Calculated properties

When Sr5Mn3As2F10 (Cm) is calculated with r2SCAN+U, the volume per atom is 17 Å3/atom.

When CrMo2O6 (P21/c) is calculated with PBE, the maximum local magnetic moment is 2.22 μB, the magnetization is 0.30 T, the unsigned degree of spin polarisation at EF is 13 % and the lowest energy among non-FM spin configurations, referenced to FM is 8.9 meV per magnetic atom.